Computed values

## cubic O$_3$Y$_2$ in #206, pair made of a Ca dopant on an Y site and a Si dopant on an Y site, charge 0, on the Y site with 6 O at 2.25 to 2.33 Å, atom: Ca with 6 O at 2.26 to 2.78 Å, part of the defect
r²SCAN ΔSCF results
remark: such values missed their lab check, which had only other elements
Ca 2p BE shift referenced to the calcium-on-yttrium defect with charge -1: 0.53 eV
initial-state contribution to the Ca 2p core-level shift relative to substitutional Ca on the Y site in charge state -1: 0.58 eV
final-state relaxation contribution to the Ca 2p BE shift (reference: Ca on the Y sublattice at charge -1): -0.05 eV

## wurtzite GaN in P63mc, Ca on Ga's site next to Sc on Ga's site, charge -1, atom: Ca with 4 N at 2.22 to 2.24 Å, part of the defect
HSE06 ΔSCF on r²SCAN geometries results
remark: such values missed their lab check, which had only other elements
Ca 2p BE shift referenced to the calcium-on-gallium defect with charge -1: 0.04 eV